Computed values

According to harmonic transition-state theory on r2SCAN+rVV10//rev-vdW-DF2, the reaction CH* → C* + H* on Ru(0001) (remark: the same calculation in rev-vdW-DF2 missed its lab check on barriers) has a log10 of the forward rate coefficient in s⁻¹ at 200 °C of 5.4, a log10 of the forward rate coefficient in s⁻¹ at 300 °C of 6.8, a log10 of the forward rate coefficient in s⁻¹ at 400 °C of 7.8 and a log10 of the reverse rate coefficient in s⁻¹ per surface site at 300 °C, for unit coverages of the reacting species of 5.8.
At the harmonic transition-state theory on rev-vdW-DF2 level, dissociation of adsorbed CH₃NH₂ into CH₃NH* and H* on Al-terminated RuAl(100) (remark: this method missed its lab check on barriers; the program warned about an electronic state) shows a log10 of the forward rate coefficient in s⁻¹ at 200 °C of 4.5, a log10 of the forward rate coefficient in s⁻¹ at 300 °C of 5.9 and a log10 of the forward rate coefficient in s⁻¹ at 400 °C of 7.0.
According to harmonic transition-state theory on r2SCAN+rVV10//rev-vdW-DF2, the reaction acac* → CH3C(CH)O* + CH3CO* on Si-terminated CoSi2(111) (acac: acetylacetonate) (remark: the same calculation in rev-vdW-DF2 missed its lab check on barriers) has a log10 of the forward rate coefficient in s⁻¹ at 200 °C of 5.4, a log10 of the forward rate coefficient in s⁻¹ at 300 °C of 6.5, a log10 of the forward rate coefficient in s⁻¹ at 400 °C of 7.2 and a log10 of the reverse rate coefficient in s⁻¹ per surface site at 300 °C, for unit coverages of the reacting species of 1.1.
According to harmonic transition-state theory on RPBE//rev-vdW-DF2, the elementary step Rh(CH₃CH(CH₂)CH₃)(PF₃)₂* + H* → Rh(PF₃)₂* + CH₃CH(CH₃)CH₃* over RhAl(110) with mixed Al/Rh termination has a log10 k_fwd (s⁻¹ per site, unit coverages) at 200 °C of 9.8, a log10 k_fwd (s⁻¹ per site, unit coverages) at 300 °C of 10.3, a log10 k_fwd (s⁻¹ per site, unit coverages) at 400 °C of 10.8 and a log10 of the reverse rate coefficient in s⁻¹ per surface site at 300 °C, for unit coverages of the reacting species of -1.2.
According to harmonic transition-state theory on optB88-vdW//rev-vdW-DF2, the reaction SiCl2OC(CH3)(CHC(CH3)(O))* → acac* + SiCl2* on Co/Si-terminated CoSi(100) (acac: acetylacetonate) (remark: the same calculation in rev-vdW-DF2 missed its lab check on barriers) has a log10 of the forward rate coefficient in s⁻¹ at 200 °C of 5.4, a log10 of the forward rate coefficient in s⁻¹ at 300 °C of 7.0, a log10 of the forward rate coefficient in s⁻¹ at 400 °C of 8.0 and a log10 of the reverse rate coefficient in s⁻¹ per surface site at 300 °C, for unit coverages of the reacting species of 13.1.
According to harmonic transition-state theory on RPBE//rev-vdW-DF2, the reaction MoH2Cp2* → MoHCp2* + H* on Mo(110) precovered with 11.4 H per nm² (1.75 nm² cell) (remark: an adsorbed state may be short-lived; may be too fast, as any rise to the separated fragments isn't counted) has a log10 of the forward rate coefficient in s⁻¹ at 200 °C of 9.3, a log10 of the forward rate coefficient in s⁻¹ at 300 °C of 10.0 and a log10 of the forward rate coefficient in s⁻¹ at 400 °C of 10.5.
According to harmonic transition-state theory on optB88-vdW//rev-vdW-DF2, the splitting of surface-bound Mo(NH)Br₃ into surface-bound Mo(NH)Br₂ and one bromine adatom on the (001) face of beta-Mo₂N terminated by molybdenum and nitrogen (remark: the same calculation in rev-vdW-DF2 missed its lab check on barriers; the program warned about an electronic state) has a log10 of the forward rate coefficient in s⁻¹ at 200 °C of 10.3, a log10 of the forward rate coefficient in s⁻¹ at 300 °C of 10.7, a log10 of the forward rate coefficient in s⁻¹ at 400 °C of 11.0 and a log10 of the reverse rate coefficient in s⁻¹ per surface site at 300 °C, for unit coverages of the reacting species of 10.5.
According to harmonic transition-state theory on RPBE//rev-vdW-DF2, the elementary step Sc(CH₃CH(CH₂)CH₃)I2* + H* → ScI₂* + CH₃CH(CH₃)CH₃* over Al₃Sc(111) with mixed Al/Sc termination (remark: the saddle is only one stage's, and another may be higher; DFT didn't follow the whole path) has a log10 k_fwd (s⁻¹ per site, unit coverages) at 200 °C of 5.6, a log10 k_fwd (s⁻¹ per site, unit coverages) at 300 °C of 7.0, a log10 k_fwd (s⁻¹ per site, unit coverages) at 400 °C of 7.9 and a log10 of the reverse rate coefficient in s⁻¹ per surface site at 300 °C, for unit coverages of the reacting species of 4.3.
According to harmonic transition-state theory on rev-vdW-DF2, scission of Ir(CH₂CHCH₂)(CO)₃* into Ir(CH₂CHCH)(CO)₃* and H* on the (011) face of IrSi terminated by Si (axes b < a < c) (remark: this method missed its lab check on barriers) has a log10 of the forward rate coefficient in s⁻¹ at 200 °C of -2.7, a log10 of the forward rate coefficient in s⁻¹ at 300 °C of 0.2, a log10 of the forward rate coefficient in s⁻¹ at 400 °C of 2.2, a log10 of the reverse rate coefficient in s⁻¹ per surface site at 300 °C, for unit coverages of the reacting species of 1.1 and a log10 of the reactive sticking probability at 300 °C of 0.0.
According to harmonic transition-state theory on RPBE//rev-vdW-DF2, the reaction cyclo[CH2CH2CH2CH2CH2]* → cyclo[CH2CH2CH2CH2CH]* + H* on Si-terminated NbSi2(10-12) (remark: the reactant is unbound in this method, so this means little) has a log10 of the forward rate coefficient in s⁻¹ at 200 °C of -3.4, a log10 of the forward rate coefficient in s⁻¹ at 300 °C of -0.8 and a log10 of the forward rate coefficient in s⁻¹ at 400 °C of 1.0.
At the harmonic transition-state theory on optB88-vdW//rev-vdW-DF2 level, the dissociation of adsorbed CH₃CNHCH₂ into adsorbed CH₃CNHCH and H on Rh(111) (remark: the same calculation in rev-vdW-DF2 missed its lab check on barriers) shows a log10 of the forward rate coefficient in s⁻¹ at 200 °C of 9.6, a log10 of the forward rate coefficient in s⁻¹ at 300 °C of 10.3, a log10 of the forward rate coefficient in s⁻¹ at 400 °C of 10.9 and a log10 of the reverse rate coefficient in s⁻¹ per surface site at 300 °C, for unit coverages of the reacting species of 7.0.
At the harmonic transition-state theory on r2SCAN+rVV10//rev-vdW-DF2 level, the reaction Ti(HN(CH3)2)(N(CH3)2)2(NH2)(Cp)* → Ti(N(CH3)2)2(NH2)(Cp)* + HN(CH3)2* on N/Ti-terminated TiN(100) (remark: the same calculation in rev-vdW-DF2 missed its lab check on barriers) shows a log10 of the forward rate coefficient in s⁻¹ at 200 °C of 12.6, a log10 of the forward rate coefficient in s⁻¹ at 300 °C of 12.7, a log10 of the forward rate coefficient in s⁻¹ at 400 °C of 12.7 and a log10 of the reverse rate coefficient in s⁻¹ per surface site at 300 °C, for unit coverages of the reacting species of -2.1.
According to harmonic transition-state theory on rev-vdW-DF2, the reaction CH3CH* → CH3C* + H* on Si-terminated C49-TiSi2(021) (axes a < c < b) (remark: this method missed its lab check on barriers) has a log10 of the forward rate coefficient in s⁻¹ at 200 °C of 7.2, a log10 of the forward rate coefficient in s⁻¹ at 300 °C of 8.2, a log10 of the forward rate coefficient in s⁻¹ at 400 °C of 8.9 and a log10 of the reverse rate coefficient in s⁻¹ per surface site at 300 °C, for unit coverages of the reacting species of 4.4.
According to harmonic transition-state theory on RPBE//rev-vdW-DF2, dissociation of adsorbed SiCl₂ into SiCl* and Cl* on Si-terminated NiSi₂(111) has a log10 of the forward rate coefficient in s⁻¹ at 200 °C of 10.3, a log10 of the forward rate coefficient in s⁻¹ at 300 °C of 10.7, a log10 of the forward rate coefficient in s⁻¹ at 400 °C of 11.0, a log10 of the reverse rate coefficient in s⁻¹ per surface site at 300 °C, for unit coverages of the reacting species of 8.6 and a log10 of the reactive sticking probability at 300 °C of 0.0.
At the harmonic transition-state theory on optB88-vdW//rev-vdW-DF2 level, H transfer from adsorbed SiH₃ to the Mo/Si-terminated tetragonal MoSi₂(110) surface to give SiH₂* and H* (remark: the same calculation in rev-vdW-DF2 missed its lab check on barriers) shows a log10 of the forward rate coefficient in s⁻¹ at 200 °C of 11.0, a log10 of the forward rate coefficient in s⁻¹ at 300 °C of 11.4, a log10 of the forward rate coefficient in s⁻¹ at 400 °C of 11.7 and a log10 of the reverse rate coefficient in s⁻¹ per surface site at 300 °C, for unit coverages of the reacting species of 8.8.
According to harmonic transition-state theory on optB88-vdW//rev-vdW-DF2, the reaction C2H4* + O* → CH2CH* + OH* on Ni(111) (remark: the same calculation in rev-vdW-DF2 missed its lab check on barriers) has a log10 k_fwd (s⁻¹ per site, unit coverages) at 200 °C of 0.5, a log10 k_fwd (s⁻¹ per site, unit coverages) at 300 °C of 2.7, a log10 k_fwd (s⁻¹ per site, unit coverages) at 400 °C of 4.2 and a log10 of the reverse rate coefficient in s⁻¹ per surface site at 300 °C, for unit coverages of the reacting species of 4.7.